Calculated properties

the gas-phase dissociation PtO(OH)⁺ → PtO⁺ + OH by ωB97M-V//ωB97X-D3(BJ) (remark: not checked against measurements; unsure, as CCSD(T) disagrees; the double hybrid and the other functionals disagree) → fragmentation energy at 0 K 3.05 eV
the gas-phase dissociation Al(iPr)Cl2⁺ → AlCl2 + iPr⁺ by ωB97M-V//ωB97X-D3(BJ) (remark: not checked against measurements) → fragmentation energy at 0 K 1.43 eV